| Compound | Case | Functional | Remark | Segregation energy from a substitutional site in bulk Cu (negative if bound) [eV] |
|---|---|---|---|---|
| Zr at the Σ9 (114)[1-10] symmetric tilt grain boundary in fcc Cu | substituting for Cu 3.2 Å from the boundary plane, one solute atom per 1.08 nm² | r²SCAN | this method missed its lab check | 0.00 |